Relaxed structures from a DFT study of N at the coincidence interface of Cu(111) with Al-terminated α-Al2O3(0001)

They can include metastable forms and reference structures, such as a clean host or a free molecule. Learned potentials proposed many of the starting structures, and made any amorphous part.

A slab (Al32Cu95NO48), relaxed in r2SCAN with the first 29 atoms held:
176
Lattice="8.8491 2.1896 0 -6.3208 6.5688 0 0 0 36.88" pbc="T T F"
O 0.33 1.472 13.375
O -2.054 2.278 13.415
O 4.767 2.576 13.393
O 2.378 3.343 13.393
O -0.175 3.919 13.4
O -2.837 4.761 13.4
O 4.237 5.027 13.393
O -5.208 5.547 13.375
O 1.584 5.838 13.415
O -0.777 6.645 13.4
O -3.318 7.209 13.415
O 1.09 8.306 13.375
Al 1.89 1.812 13.943
Al 6.336 2.918 13.943
Al -1.263 5.108 13.944
Al 3.155 6.215 13.943
Cu -2.489 2.88 16.008
Cu 0.013 2.957 16.011
Cu -3.764 5.079 16.011
Cu 1.28 5.161 16.008
Cu -2.579 7.284 16.008
Cu -0.038 7.289 16.011
Cu 1.235 0.764 16.216
Cu 2.517 2.939 16.158
Cu 5.047 2.898 16.158
Cu 7.571 2.875 16.216
Cu 3.818 5.109 16.158
Cu 2.575 7.307 16.216
Cu -1.263 5.108 16.338
Al -3.159 3.284 6.5
Al 1.265 4.379 6.5
Al -6.319 6.568 6.5
Al -1.895 7.663 6.5
O -1.109 1.205 6.766
O 3.316 2.3 6.766
O 0.777 2.816 6.766
O -1.56 3.643 6.767
O 5.201 3.91 6.766
O -4.268 4.489 6.766
O 2.864 4.737 6.766
O 0.155 5.584 6.767
O -2.383 6.099 6.767
O -4.721 6.927 6.766
O 2.041 7.194 6.766
O -0.297 8.021 6.766
Al 1.898 1.824 7.718
Al 6.322 2.919 7.718
Al -1.263 5.109 7.72
Al 3.162 6.203 7.718
Al -0.631 2.554 7.954
Al 3.794 3.649 7.954
Al -3.791 5.838 7.954
Al 0.633 6.933 7.954
O 2.886 0.793 8.974
O 0.511 1.485 8.972
O 7.309 1.888 8.972
O 4.935 2.58 8.975
O 2.298 3.195 8.975
O -0.276 4.077 8.976
O 6.721 4.29 8.974
O -2.649 4.77 8.976
O 4.149 5.171 8.975
O 1.775 5.863 8.974
O -0.863 6.478 8.976
O 3.561 7.573 8.972
Al -3.159 3.284 9.879
Al 1.265 4.378 9.879
Al -6.319 6.568 9.873
Al -1.894 7.663 9.879
Al 1.899 1.825 10.303
Al 6.32 2.919 10.303
Al -1.263 5.109 10.306
Al 3.162 6.202 10.303
O -0.982 1.035 11.194
O 3.445 2.126 11.203
O 0.86 3.013 11.196
O -1.776 3.619 11.204
O 5.287 4.108 11.203
O -4.139 4.317 11.196
O 2.65 4.712 11.203
O 0.284 5.41 11.204
O -2.297 6.298 11.204
O -4.931 6.902 11.194
O 2.124 7.388 11.194
O -0.51 7.995 11.196
Al -0.633 2.554 12.204
Al 3.794 3.649 12.213
Al -3.79 5.84 12.204
Al 0.634 6.931 12.204
Al -6.319 6.568 12.437
Al 4.433 1.099 12.451
Al 1.266 4.37 12.451
Al 5.682 5.477 12.451
Cu -1.252 2.211 18.144
Cu -3.777 6.539 18.142
Cu 1.235 6.562 18.142
Cu 1.247 2.202 18.186
Cu 3.776 2.176 18.157
Cu 6.314 2.161 18.183
Cu -2.559 4.335 18.183
Cu 0.047 4.367 18.185
Cu 2.53 4.391 18.161
Cu 5.069 4.362 18.159
Cu -1.282 6.607 18.187
Cu 3.815 6.57 18.185
Cu 2.528 8.754 18.233
Cu 2.521 1.44 20.215
Cu -0.007 1.458 20.245
Cu 5.046 1.457 20.239
Cu -1.263 3.643 20.225
Cu 1.271 3.638 20.248
Cu 3.787 3.635 20.218
Cu 6.326 3.635 20.214
Cu -5.052 5.824 20.243
Cu -2.532 5.817 20.22
Cu -0.009 5.828 20.225
Cu 2.518 5.835 20.217
Cu 5.045 5.813 20.242
Cu 1.255 8.012 20.243
Cu 1.256 0.721 22.294
Cu -2.533 2.901 22.284
Cu -0.011 2.913 22.307
Cu 2.522 2.903 22.296
Cu 5.047 2.907 22.289
Cu 7.576 2.909 22.3
Cu -3.798 5.09 22.295
Cu -1.27 5.095 22.299
Cu 1.252 5.102 22.299
Cu 3.773 5.089 22.29
Cu -2.538 7.278 22.281
Cu -0.012 7.284 22.298
Cu 2.519 7.288 22.301
Cu 3.777 2.164 24.345
Cu -2.536 4.351 24.349
Cu 5.036 4.36 24.341
Cu -3.812 6.547 24.346
Cu 3.777 6.543 24.349
Cu -1.278 2.175 24.373
Cu 1.245 2.177 24.37
Cu 6.308 2.175 24.357
Cu -0.008 4.37 24.384
Cu 2.503 4.355 24.366
Cu -1.274 6.547 24.361
Cu 1.246 6.559 24.372
Cu 2.518 8.745 24.362
Cu -0.015 1.433 26.427
Cu 2.498 1.42 26.407
Cu 5.037 1.443 26.396
Cu -1.269 3.632 26.421
Cu 3.762 3.623 26.409
Cu 6.29 3.637 26.405
Cu -5.088 5.792 26.419
Cu -2.542 5.808 26.384
Cu 2.503 5.811 26.412
Cu 5.045 5.818 26.405
Cu 1.244 8.013 26.434
Cu 1.258 3.629 26.48
Cu 0.005 5.818 26.473
Cu 5.047 2.945 28.447
Cu 3.838 5.128 28.436
Cu -2.508 7.244 28.406
Cu 1.157 0.646 28.473
Cu 2.494 2.753 28.518
Cu -2.522 2.905 28.45
Cu -0.03 2.878 28.479
Cu 7.532 2.914 28.457
Cu -3.731 5.12 28.462
Cu -1.264 5.067 28.47
Cu -0.084 7.317 28.5
Cu 2.39 7.273 28.511
Cu 1.205 5.049 28.635
N 2.535 5.747 29.836
Cu 4.119 1.982 30.396
Cu 2.962 4.042 30.444
Cu -3.781 6.755 30.363
Cu 3.853 6.916 30.423

A slab (Al32Cu95O48), relaxed in r2SCAN with the first 29 atoms held:
175
Lattice="8.8491 2.1896 0 -6.3208 6.5688 0 0 0 36.88" pbc="T T F"
O 0.33 1.472 13.375
O -2.054 2.278 13.415
O 4.767 2.576 13.393
O 2.378 3.343 13.393
O -0.175 3.919 13.4
O -2.837 4.761 13.4
O 4.237 5.027 13.393
O -5.208 5.547 13.375
O 1.584 5.838 13.415
O -0.777 6.645 13.4
O -3.318 7.209 13.415
O 1.09 8.306 13.375
Al 1.89 1.812 13.943
Al 6.336 2.918 13.943
Al -1.263 5.108 13.944
Al 3.155 6.215 13.943
Cu -2.489 2.88 16.008
Cu 0.013 2.957 16.011
Cu -3.764 5.079 16.011
Cu 1.28 5.161 16.008
Cu -2.579 7.284 16.008
Cu -0.038 7.289 16.011
Cu 1.235 0.764 16.216
Cu 2.517 2.939 16.158
Cu 5.047 2.898 16.158
Cu 7.571 2.875 16.216
Cu 3.818 5.109 16.158
Cu 2.575 7.307 16.216
Cu -1.263 5.108 16.338
Al -3.159 3.284 6.501
Al 1.265 4.379 6.501
Al -6.319 6.568 6.501
Al -1.895 7.663 6.501
O -1.109 1.205 6.766
O 3.316 2.299 6.767
O 0.777 2.816 6.767
O -1.56 3.643 6.768
O 5.201 3.909 6.767
O -4.268 4.489 6.767
O 2.864 4.737 6.767
O 0.155 5.583 6.768
O -2.383 6.099 6.768
O -4.721 6.927 6.766
O 2.041 7.194 6.766
O -0.297 8.021 6.767
Al 1.898 1.824 7.718
Al 6.322 2.919 7.718
Al -1.263 5.108 7.72
Al 3.162 6.203 7.718
Al -0.631 2.554 7.955
Al 3.794 3.649 7.955
Al -3.791 5.838 7.955
Al 0.633 6.933 7.955
O 2.886 0.793 8.975
O 0.511 1.485 8.972
O 7.309 1.888 8.972
O 4.935 2.58 8.975
O 2.298 3.195 8.975
O -0.276 4.077 8.976
O 6.721 4.29 8.975
O -2.649 4.77 8.976
O 4.149 5.171 8.975
O 1.775 5.863 8.975
O -0.863 6.478 8.976
O 3.561 7.573 8.972
Al -3.159 3.284 9.879
Al 1.265 4.378 9.879
Al -6.319 6.568 9.873
Al -1.894 7.663 9.879
Al 1.899 1.825 10.303
Al 6.32 2.919 10.303
Al -1.263 5.108 10.306
Al 3.162 6.201 10.303
O -0.982 1.035 11.194
O 3.445 2.126 11.204
O 0.86 3.013 11.196
O -1.775 3.619 11.205
O 5.287 4.108 11.204
O -4.139 4.317 11.196
O 2.65 4.712 11.204
O 0.284 5.409 11.205
O -2.297 6.297 11.205
O -4.931 6.902 11.194
O 2.124 7.388 11.194
O -0.51 7.995 11.196
Al -0.633 2.554 12.204
Al 3.794 3.649 12.214
Al -3.79 5.84 12.204
Al 0.634 6.931 12.204
Al -6.319 6.568 12.437
Al 4.432 1.099 12.452
Al 1.267 4.37 12.451
Al 5.682 5.476 12.452
Cu -1.25 2.212 18.143
Cu -3.774 6.539 18.141
Cu 1.237 6.563 18.145
Cu 1.248 2.203 18.185
Cu 3.778 2.178 18.158
Cu 6.316 2.162 18.184
Cu -2.557 4.337 18.183
Cu 0.048 4.369 18.186
Cu 2.532 4.391 18.16
Cu 5.071 4.362 18.16
Cu -1.279 6.607 18.186
Cu 3.816 6.57 18.183
Cu 2.529 8.755 18.233
Cu 2.523 1.44 20.213
Cu -0.004 1.458 20.247
Cu 5.05 1.459 20.242
Cu -1.26 3.644 20.225
Cu 1.276 3.639 20.245
Cu 3.792 3.636 20.22
Cu 6.33 3.636 20.216
Cu -5.049 5.825 20.241
Cu -2.526 5.82 20.22
Cu -0.006 5.83 20.228
Cu 2.524 5.836 20.216
Cu 5.05 5.814 20.239
Cu 1.257 8.014 20.245
Cu 1.257 0.717 22.296
Cu -2.528 2.901 22.288
Cu -0.006 2.912 22.305
Cu 2.527 2.9 22.293
Cu 5.054 2.907 22.294
Cu 7.579 2.908 22.308
Cu -3.792 5.09 22.288
Cu -1.267 5.095 22.303
Cu 1.258 5.101 22.292
Cu 3.784 5.091 22.289
Cu -2.535 7.279 22.283
Cu -0.007 7.286 22.301
Cu 2.523 7.287 22.298
Cu 3.785 2.165 24.349
Cu 5.049 4.359 24.349
Cu -3.803 6.548 24.345
Cu 3.785 6.551 24.343
Cu -1.272 2.175 24.382
Cu 1.252 2.174 24.361
Cu 6.313 2.174 24.373
Cu -2.535 4.357 24.353
Cu -0.006 4.37 24.375
Cu 2.517 4.361 24.351
Cu -1.271 6.554 24.361
Cu 1.255 6.557 24.367
Cu 2.52 8.745 24.371
Cu -0.002 1.438 26.445
Cu 2.512 1.425 26.406
Cu 5.042 1.439 26.423
Cu -1.276 3.632 26.432
Cu 1.256 3.633 26.424
Cu 3.78 3.614 26.396
Cu 6.299 3.624 26.436
Cu -5.067 5.811 26.413
Cu -2.535 5.813 26.396
Cu -0.005 5.825 26.442
Cu 2.52 5.819 26.41
Cu 5.047 5.809 26.393
Cu 1.26 8.007 26.441
Cu 2.476 2.882 28.439
Cu -3.767 5.054 28.423
Cu 3.816 5.07 28.415
Cu -2.51 7.243 28.446
Cu 1.228 0.703 28.506
Cu -2.525 2.887 28.475
Cu -0.021 2.906 28.483
Cu 5.048 2.889 28.513
Cu 7.565 2.904 28.475
Cu -1.263 5.081 28.484
Cu 1.245 5.102 28.507
Cu -0.013 7.286 28.49
Cu 2.495 7.289 28.499
Cu 3.83 6.515 30.339
Cu 3.607 2.083 30.364
Cu 2.689 4.342 30.352
Cu -3.775 6.448 30.352

A slab (Al32Cu95NO48), relaxed in r2SCAN with the first 29 atoms held:
176
Lattice="8.8491 2.1896 0 -6.3208 6.5688 0 0 0 36.88" pbc="T T F"
O 0.33 1.472 13.375
O -2.054 2.278 13.415
O 4.767 2.576 13.393
O 2.378 3.343 13.393
O -0.175 3.919 13.4
O -2.837 4.761 13.4
O 4.237 5.027 13.393
O -5.208 5.547 13.375
O 1.584 5.838 13.415
O -0.777 6.645 13.4
O -3.318 7.209 13.415
O 1.09 8.306 13.375
Al 1.89 1.812 13.943
Al 6.336 2.918 13.943
Al -1.263 5.108 13.944
Al 3.155 6.215 13.943
Cu -2.489 2.88 16.008
Cu 0.013 2.957 16.011
Cu -3.764 5.079 16.011
Cu 1.28 5.161 16.008
Cu -2.579 7.284 16.008
Cu -0.038 7.289 16.011
Cu 1.235 0.764 16.216
Cu 2.517 2.939 16.158
Cu 5.047 2.898 16.158
Cu 7.571 2.875 16.216
Cu 3.818 5.109 16.158
Cu 2.575 7.307 16.216
Cu -1.263 5.108 16.338
Al -3.159 3.283 6.499
Al 1.266 4.379 6.499
Al -6.319 6.568 6.5
Al -1.895 7.663 6.499
O -1.109 1.205 6.765
O 3.316 2.299 6.766
O 0.777 2.815 6.766
O -1.56 3.643 6.767
O 5.201 3.909 6.766
O -4.268 4.489 6.766
O 2.864 4.737 6.766
O 0.155 5.583 6.767
O -2.383 6.099 6.767
O -4.72 6.927 6.765
O 2.041 7.194 6.765
O -0.297 8.021 6.766
Al 1.898 1.824 7.717
Al 6.322 2.919 7.717
Al -1.263 5.108 7.719
Al 3.162 6.203 7.717
Al -0.631 2.554 7.954
Al 3.794 3.649 7.954
Al -3.791 5.838 7.954
Al 0.633 6.933 7.954
O 2.886 0.793 8.973
O 0.512 1.485 8.971
O 7.309 1.888 8.971
O 4.935 2.58 8.974
O 2.298 3.195 8.974
O -0.276 4.077 8.975
O 6.721 4.29 8.973
O -2.649 4.77 8.975
O 4.149 5.171 8.974
O 1.775 5.863 8.973
O -0.863 6.478 8.975
O 3.561 7.573 8.971
Al -3.159 3.284 9.878
Al 1.265 4.378 9.878
Al -6.319 6.568 9.872
Al -1.894 7.663 9.878
Al 1.899 1.825 10.303
Al 6.32 2.919 10.302
Al -1.263 5.108 10.305
Al 3.163 6.201 10.302
O -0.982 1.035 11.193
O 3.445 2.126 11.203
O 0.86 3.013 11.195
O -1.775 3.618 11.204
O 5.287 4.108 11.203
O -4.139 4.317 11.195
O 2.65 4.712 11.203
O 0.284 5.409 11.204
O -2.297 6.297 11.204
O -4.931 6.902 11.193
O 2.124 7.388 11.193
O -0.51 7.995 11.195
Al -0.633 2.554 12.204
Al 3.794 3.649 12.213
Al -3.79 5.84 12.204
Al 0.634 6.931 12.204
Al -6.319 6.568 12.437
Al 4.433 1.099 12.451
Al 1.267 4.37 12.451
Al 5.682 5.476 12.451
Cu -1.25 2.214 18.143
Cu -3.776 6.54 18.144
Cu 1.235 6.564 18.142
Cu 1.248 2.203 18.185
Cu 3.776 2.181 18.159
Cu 6.315 2.164 18.184
Cu -2.558 4.34 18.184
Cu 0.046 4.37 18.185
Cu 2.53 4.394 18.157
Cu 5.07 4.365 18.161
Cu -1.282 6.611 18.184
Cu 3.816 6.572 18.184
Cu 2.529 8.756 18.235
Cu 2.518 1.443 20.213
Cu -0.005 1.46 20.25
Cu 5.047 1.465 20.242
Cu -1.263 3.648 20.226
Cu 1.272 3.644 20.239
Cu 3.789 3.642 20.216
Cu 6.33 3.641 20.217
Cu -5.05 5.827 20.244
Cu -2.527 5.824 20.226
Cu -0.011 5.837 20.222
Cu 2.522 5.84 20.212
Cu 5.051 5.819 20.242
Cu 1.254 8.017 20.245
Cu 1.257 0.718 22.303
Cu -2.526 2.908 22.296
Cu -0.009 2.918 22.301
Cu 2.521 2.906 22.281
Cu 5.052 2.922 22.292
Cu 7.577 2.911 22.313
Cu -3.79 5.095 22.295
Cu -1.269 5.104 22.302
Cu 1.253 5.11 22.277
Cu 3.784 5.1 22.289
Cu -2.54 7.288 22.283
Cu -0.014 7.293 22.304
Cu 2.522 7.292 22.297
Cu 3.78 2.181 24.336
Cu 2.511 4.365 24.324
Cu -1.264 2.175 24.389
Cu 1.246 2.175 24.355
Cu 6.299 2.183 24.374
Cu -2.527 4.361 24.367
Cu -0.01 4.377 24.36
Cu 5.052 4.378 24.361
Cu -3.8 6.546 24.357
Cu -1.29 6.561 24.368
Cu 1.25 6.568 24.354
Cu 3.791 6.562 24.351
Cu 2.518 8.748 24.38
Cu 2.512 1.425 26.376
Cu 5.014 1.449 26.433
Cu -1.262 3.63 26.449
Cu 1.245 3.64 26.388
Cu 3.789 3.635 26.384
Cu 6.308 3.638 26.439
Cu -5.057 5.819 26.429
Cu -2.552 5.805 26.44
Cu -0.012 5.843 26.403
Cu 2.516 5.823 26.37
Cu 5.062 5.833 26.436
Cu 1.243 8.043 26.428
Cu -0.004 1.437 26.495
Cu 2.505 2.886 28.337
Cu 3.732 5.117 28.401
Cu -0.027 7.257 28.448
Cu 2.484 7.316 28.409
Cu 1.253 0.666 28.544
Cu 5.008 2.828 28.542
Cu 0.067 2.932 28.544
Cu -2.465 2.969 28.541
Cu -1.265 5.119 28.456
Cu 1.225 5.127 28.453
Cu -2.568 7.245 28.48
Cu 7.608 2.884 28.634
Cu -3.811 5.086 28.57
N 6.297 3.655 29.696
Cu 2.519 1.714 30.329
Cu 2.47 4.186 30.347
Cu 3.494 6.444 30.384
Cu 4.843 4.468 30.466

A slab (Al32Cu95O48), relaxed in r2SCAN with the first 29 atoms held:
175
Lattice="8.8491 2.1896 0 -6.3208 6.5688 0 0 0 36.88" pbc="T T F"
O 0.33 1.472 13.375
O -2.054 2.278 13.415
O 4.767 2.576 13.393
O 2.378 3.343 13.393
O -0.175 3.919 13.4
O -2.837 4.761 13.4
O 4.237 5.027 13.393
O -5.208 5.547 13.375
O 1.584 5.838 13.415
O -0.777 6.645 13.4
O -3.318 7.209 13.415
O 1.09 8.306 13.375
Al 1.89 1.812 13.943
Al 6.336 2.918 13.943
Al -1.263 5.108 13.944
Al 3.155 6.215 13.943
Cu -2.489 2.88 16.008
Cu 0.013 2.957 16.011
Cu -3.764 5.079 16.011
Cu 1.28 5.161 16.008
Cu -2.579 7.284 16.008
Cu -0.038 7.289 16.011
Cu 1.235 0.764 16.216
Cu 2.517 2.939 16.158
Cu 5.047 2.898 16.158
Cu 7.571 2.875 16.216
Cu 3.818 5.109 16.158
Cu 2.575 7.307 16.216
Cu -1.263 5.108 16.338
Al -3.159 3.284 6.5
Al 1.266 4.379 6.5
Al -6.319 6.568 6.5
Al -1.895 7.663 6.5
O -1.109 1.205 6.766
O 3.316 2.3 6.766
O 0.777 2.815 6.766
O -1.56 3.643 6.767
O 5.201 3.909 6.766
O -4.268 4.489 6.766
O 2.864 4.737 6.766
O 0.155 5.583 6.767
O -2.383 6.099 6.767
O -4.721 6.927 6.766
O 2.041 7.194 6.766
O -0.297 8.021 6.766
Al 1.898 1.824 7.717
Al 6.322 2.919 7.717
Al -1.263 5.108 7.72
Al 3.162 6.203 7.717
Al -0.631 2.554 7.954
Al 3.794 3.649 7.954
Al -3.791 5.838 7.954
Al 0.633 6.933 7.954
O 2.886 0.793 8.974
O 0.511 1.485 8.972
O 7.309 1.888 8.972
O 4.935 2.58 8.975
O 2.298 3.195 8.975
O -0.276 4.077 8.976
O 6.721 4.29 8.974
O -2.649 4.77 8.976
O 4.149 5.171 8.975
O 1.775 5.863 8.974
O -0.863 6.478 8.976
O 3.561 7.573 8.972
Al -3.159 3.284 9.879
Al 1.265 4.378 9.879
Al -6.319 6.568 9.873
Al -1.894 7.663 9.879
Al 1.899 1.825 10.303
Al 6.32 2.919 10.303
Al -1.263 5.108 10.305
Al 3.162 6.201 10.303
O -0.982 1.035 11.194
O 3.445 2.126 11.203
O 0.86 3.013 11.196
O -1.775 3.619 11.204
O 5.287 4.108 11.203
O -4.139 4.317 11.196
O 2.65 4.712 11.203
O 0.284 5.409 11.204
O -2.297 6.297 11.204
O -4.931 6.902 11.194
O 2.124 7.388 11.194
O -0.51 7.995 11.196
Al -0.633 2.554 12.204
Al 3.794 3.649 12.213
Al -3.79 5.84 12.204
Al 0.634 6.931 12.204
Al -6.319 6.568 12.437
Al 4.432 1.099 12.451
Al 1.267 4.37 12.451
Al 5.682 5.476 12.451
Cu -1.251 2.213 18.145
Cu -3.777 6.54 18.142
Cu 1.234 6.565 18.143
Cu 1.246 2.204 18.186
Cu 3.776 2.179 18.158
Cu 6.314 2.164 18.185
Cu -2.558 4.338 18.184
Cu 0.046 4.369 18.185
Cu 2.53 4.394 18.158
Cu 5.069 4.364 18.16
Cu -1.282 6.609 18.185
Cu 3.815 6.571 18.184
Cu 2.528 8.756 18.236
Cu 2.519 1.441 20.212
Cu 5.045 1.462 20.243
Cu -1.263 3.647 20.225
Cu 1.272 3.642 20.242
Cu 3.787 3.64 20.218
Cu 6.328 3.64 20.217
Cu -5.052 5.827 20.245
Cu -2.531 5.823 20.223
Cu -0.011 5.834 20.224
Cu 2.52 5.84 20.213
Cu 5.048 5.816 20.24
Cu 1.253 8.016 20.247
Cu -0.006 1.46 20.251
Cu 1.255 0.718 22.303
Cu -2.53 2.906 22.293
Cu -0.01 2.917 22.302
Cu 2.52 2.903 22.287
Cu 5.049 2.915 22.29
Cu 7.575 2.91 22.312
Cu -3.796 5.092 22.293
Cu -1.273 5.101 22.302
Cu 1.252 5.108 22.284
Cu 3.779 5.098 22.287
Cu -2.542 7.284 22.287
Cu -0.015 7.289 22.303
Cu 2.519 7.291 22.302
Cu 3.778 2.174 24.343
Cu 2.509 4.369 24.334
Cu 5.046 4.37 24.348
Cu -1.27 2.176 24.382
Cu 1.243 2.18 24.358
Cu 6.299 2.18 24.368
Cu -2.534 4.363 24.363
Cu -0.012 4.378 24.363
Cu -3.806 6.542 24.356
Cu -1.286 6.56 24.371
Cu 1.246 6.566 24.366
Cu 3.78 6.559 24.352
Cu 2.518 8.751 24.383
Cu 2.505 1.417 26.378
Cu 5.022 1.448 26.432
Cu -1.262 3.63 26.432
Cu 1.24 3.647 26.403
Cu 3.778 3.633 26.379
Cu 6.295 3.632 26.43
Cu -5.067 5.816 26.444
Cu -2.549 5.804 26.436
Cu -0.014 5.835 26.433
Cu 2.508 5.826 26.398
Cu 5.048 5.831 26.405
Cu 1.236 8.03 26.428
Cu -0.004 1.442 26.479
Cu 2.481 2.87 28.338
Cu 3.778 5.096 28.39
Cu 2.462 7.325 28.45
Cu -2.493 2.914 28.456
Cu 0.009 2.909 28.534
Cu 5.024 2.868 28.519
Cu 7.54 2.92 28.518
Cu -1.264 5.088 28.475
Cu 1.243 5.115 28.514
Cu -2.54 7.238 28.469
Cu -0.031 7.283 28.474
Cu 1.238 0.676 28.564
Cu -3.802 5.087 28.557
Cu 2.629 1.682 30.326
Cu 2.648 4.135 30.339
Cu 5.043 4.473 30.344
Cu 3.565 6.417 30.352
